{"formula": "LaPd₂GeSb", "sg": "P4/nmm", "xc": "r2SCAN", "formation energy [eV/atom]": -0.97}
{"formula": "ScTi₃N₄", "sg": "P6₃/mmc", "xc": "BEEF-vdW", "remark": "doubtful: it includes the strain energy of another functional's geometry", "formation energy [eV/atom]": -1.67}
{"formula": "CdMgSeTe", "sg": "Pmn21", "xc": "HSE06", "formation energy [eV/atom]": -0.96}
{"formula": "GdLaO3", "sg": "P63/mmc", "xc": "r2SCAN", "formation energy [eV/atom]": -3.56}
{"formula": "ordered Ti₂Ga₀.₅Al₀.₅N", "sg": "P-6m2", "xc": "PET-OMat-S (machine-learned potential)", "formation energy [eV/atom]": -1.22}
{"formula": "SrHgAs", "sg": "P-6m2", "xc": "vdW-DF", "formation energy [eV/atom]": -0.67}
{"formula": "PtAuSb₂", "sg": "P-3m1", "xc": "PBEsol", "formation energy [eV/atom]": -0.26}
{"formula": "ordered LaTa₀.₅Nb₀.₅O₄", "sg": "P2", "xc": "MACE-MPA-0 (machine-learned potential)", "formation energy [eV/atom]": -3.35}
{"formula": "C₈H₁₈P₂O₄", "sg": "C2/m", "xc": "HSE06+D3(BJ)", "remark": "doubtful: it includes the strain energy of another functional's geometry", "formation energy [eV/atom]": -0.39}
{"formula": "TlRbK₂Cl₄", "sg": "P2/m", "xc": "r2SCAN", "formation energy [eV/atom]": -1.95}
{"formula": "CsLaGe₂O₆", "sg": "P4/mmm", "xc": "SevenNet-0 (machine-learned potential)", "formation energy [eV/atom]": -1.96}
{"formula": "Sc₃CP", "sg": "Cmcm", "xc": "optB88-vdW", "remark": "doubtful: it includes the strain energy of another functional's geometry", "formation energy [eV/atom]": -1.07}
{"formula": "Cd2PbS3", "sg": "P-3m1", "xc": "SCAN", "remark": "doubtful: it includes the strain energy of another functional's geometry", "formation energy [eV/atom]": -0.65}
{"formula": "BeAg₂GeTe₃S", "sg": "P1", "xc": "HSE06", "formation energy [eV/atom]": -0.30}
{"formula": "Nb₂Se₅", "sg": "Pmmn", "xc": "rVV10", "formation energy [eV/atom]": -0.41}
{"formula": "ordered Mg₂PdGa₀.₅Al₀.₅", "sg": "P-6", "xc": "HSE06", "remark": "doubtful: it includes the strain energy of another functional's geometry", "formation energy [eV/atom]": -0.58}